Calculated properties

- MoSe3 [Cmcm]: rVV10 DOS within ~0.2 eV of E_F 0.577 states/eV per atom
- Hf3TaS5Te3 [#156]: optB88-vdW volume per atom 24.8 A^3/atom
- LiCd2GaTe4 [#82]: PBEsol reciprocal of the direction-averaged inverse hole effective mass 0.258 mₑ, VRH shear modulus G 13.56 GPa, Hill Young's modulus E_H 36.01 GPa, stiffness matrix element C11 47.06 GPa, stiffness matrix element C12 30.10 GPa
- Mo2TaVSe8 [#25]: HSE12s maximum site-projected spin moment 1.649 Bohr magnetons